DFT results

N vacancy with added O near the interface of SiO2 on Si3N4 (model 2), 0.0 Å into the a-Si3N4 from interface 1 / r2SCAN (remark: one site in one model; its rebonding leaves an atom further out short of a bond; not checked against measurements) / binding energy of O relative to a free O atom (positive if bound), charge state +1 before and after binding: 8.10 eV / energy gain on capture of a free O atom (positive if bound), Fermi level at the a-Si3N4 valence band maximum: 8.10 eV